Computed values

Task: estimate the transition-state theory on rev-vdW-DF2//r²SCAN+rVV10 result for the reaction N-H* + Ru(EtCp)(NC4H4) → N-Ru(NC4H4)* + EtCpH (Ru(EtCp)(NC4H4) = (ethylcyclopentadienyl)(pyrrolyl)ruthenium) on a-Si$_3$N$_4$ with an areal density of 4.3 per nm² for NH$_2$ and 4.3 per nm² for NH (1.16 nm² periodic slab, gas held at 10 Pa) (remark: this method missed its lab check on sticking probabilities; its edge-sharing tetrahedra may be unusually reactive; one patch of a glass that a learned potential made; the slab has a lower form; with estimated vibrations).
Answer: log10 of the rate constant of the reaction from the adsorbed state in s⁻¹ (250 °C) -5.4

Q: What does transition-state theory on optB88-vdW//r²SCAN+rVV10 give for the reaction SiMe2(nOct)(NMe2) → SiMe2(nOct)* + NMe2* (SiMe2(nOct)(NMe2) = (dimethylamino)dimethyl(octyl)silane) on pristine W(110) (1.48 nm² periodic slab, gas held at 10 Pa) (remark: r2SCAN+rVV10 missed its lab check on sticking probabilities; a lower path may exist; crowded by its periodic images; with estimated vibrations)?
A: The log10 of the rate constant of the reaction from the adsorbed state in s⁻¹ (250 °C) is 3.5.

Task: estimate the transition-state theory on optB88-vdW//r²SCAN+rVV10 result for the reaction Mo(CO)6 → Mo(CO)5* + CO at a full inhibitor layer of pivalic acid (bound by tBuCOOH + OH* → C5H9O2* + H2O; 3.6 per nm²), less one molecule per cell, on amorphous Al$_2$O$_3$ film surface with an areal OH density of 7.2/nm² (1.11 nm² periodic slab, gas held at 10 Pa) (remark: not checked against measurements; one patch of a glass that a learned potential made; the slab has a lower form; with estimated vibrations).
Answer: log10 of the rate constant of the reaction from the adsorbed state in s⁻¹ (250 °C) -6.4

Q: What does transition-state theory on HSE06-D3(BJ)//r²SCAN+rVV10 give for the reaction BuSH → SBu* + H* (by S-H scission, opening one of the surface's Si-O bonds; BuSH = butanethiol) on (101) face of α-cristobalite (SiO$_2$) bearing 4.9 single silanol groups per square nanometer (1.63 nm² periodic slab, gas held at 10 Pa) (remark: r2SCAN+rVV10 missed its lab check on sticking probabilities; with estimated vibrations)?
A: The log10 of the rate constant of the reaction from the adsorbed state in s⁻¹ (250 °C) is -5.9.

Task: estimate the transition-state theory on rev-vdW-DF2//r²SCAN+rVV10 result for the reaction O-H* + HfCp2Cl2 → O-Hf(C5H5)Cl2* + CpH (HfCp2Cl2 = dichlorobis(cyclopentadienyl)hafnium) at a full inhibitor layer of aniline (bound by aniline + OH* → C6H6N* + H2O; 4.2 per nm²) on amorphous HfO$_2$ film surface with an areal OH density of 6.7/nm² (1.19 nm² periodic slab, gas held at 10 Pa) (remark: not checked against measurements; from a constrained structure, not a true saddle; one patch of a glass that a learned potential made; with estimated vibrations).
Answer: log10 of the rate constant of the reaction from the adsorbed state in s⁻¹ (250 °C) -43.5

Q: What does transition-state theory on rev-vdW-DF2//r²SCAN+rVV10 give for the reaction HfCl4 → HfCl3* + Cl* on amorphous Ta$_2$O$_5$ film surface with an areal OH density of 4.7/nm² (1.27 nm² periodic slab, gas held at 10 Pa) (remark: this method missed its lab check on sticking probabilities; an unconfirmed saddle; one patch of a glass that a learned potential made; the slab has a lower form; with estimated vibrations)?
A: The log10 of the rate constant of the reaction from the adsorbed state in s⁻¹ (250 °C) is 7.3.

Q: What does transition-state theory on rev-vdW-DF2//r²SCAN+rVV10 give for the reaction [C6H17N2Si]* + Hf(OtBu)4 → OtBu* + [C6H17N2Si]Hf(OtBu)3* (Hf(OtBu)4 = tetrakis(tert-butoxo)hafnium) at a full inhibitor layer of bis(dimethylamino)dimethylsilane (bound by SiMe2(NMe2)2 → SiC6H17N2* + ½ H2; 1.9 per nm²) on pristine Ru(0001) (1.57 nm² periodic slab, gas held at 10 Pa) (remark: not checked against measurements; a structure isn't fully relaxed; from a constrained structure, not a true saddle; with estimated vibrations)?
A: The log10 of the rate constant of the reaction from the adsorbed state in s⁻¹ (250 °C) is -29.7.

Q: What does transition-state theory on optB88-vdW//r²SCAN+rVV10 give for the reaction [C4H9S]* + Ru(chd)(CO)3 → [C4H9S]Ru(chd)(CO)2* + CO (Ru(chd)(CO)3 = tricarbonyl(1,3-cyclohexadiene)ruthenium) at a full inhibitor layer of butanethiol (bound by BuSH → C4H9S* + ½ H2; 5.6 per nm²), less one molecule per cell, on bare TiN(100) (1.78 nm² cell, gas at 10 Pa) (remark: not checked against measurements; a higher saddle may lie on the way; an unconfirmed saddle; the reference layer relaxed to a lower form; with estimated vibrations)?
A: The log10 of the rate constant of the reaction from the adsorbed state in s⁻¹ (250 °C) is -14.1.

Task: estimate the transition-state theory on HSE06-D3(BJ)//r²SCAN+rVV10 result for the reaction O-[C4H12NSi]* + MoO2Cl2 → O-MoOCl2(O[C4H12NSi])* at a full inhibitor layer of bis(dimethylamino)dimethylsilane (bound by SiMe2(NMe2)2 + H* → SiC4H12N* + C2H7N; 2.3 per nm²) on hydroxylated monoclinic ZrO$_2$($\bar{1}$11) with 4.5 bridging OH nm⁻² (1.33 nm² periodic slab, gas held at 10 Pa) (remark: not checked against measurements; from a constrained structure, not a true saddle; the reference layer relaxed to a lower form; the top may be a constrained point on the way into the layer; with estimated vibrations).
Answer: log10 of the rate constant of the reaction from the adsorbed state in s⁻¹ (400 °C) -0.1